- In3Al4P3As4 [R3m]: r2SCAN+rVV10 conduction-band effective mass 0.36 m_e
- AuCuSc2Te4 [I-42m]: DFT-HSE06 conduction-band effective mass 0.42 m_e
- CaB2ZrS3O3 [P1]: DFT-PBEsol conduction-band effective mass 1.53 m_e
- HfPt2S2Se4 [Cm]: optB88-vdW conduction-band effective mass 0.39 m_e
- TlInPbBr2I2 [Cm]: DFT (LDA) conduction-band effective mass 0.47 m_e
- LaIn2SbTe6 [Pm]: DFT (LDA) conduction-band effective mass 0.24 m_e
- NaBeAs [P-6m2]: DFT (LDA) conduction-band effective mass 0.37 m_e
- ScNbS4 [C2/m]: DFT-r2SCAN conduction-band effective mass 0.44 m_e